{"compound": "Ba4IrO6", "space_group": "R-3c", "system": "Pt substituting for Ir, 1 in 4", "method": "SOGGA11", "remark": "doubtful: it includes the strain energy of another functional's geometry", "energy of substitution [eV]": 0.16}